Bi$_2$CrCuO$_6$ (space group C2/m) | DFT (r2SCAN) | average Cr-site bond length (6 nearest neighbors): 1.937 Å
CrGaV2O8 (space group C2/m) | DFT (r2SCAN) | average Cr-site bond length (6 nearest neighbors): 1.981 Å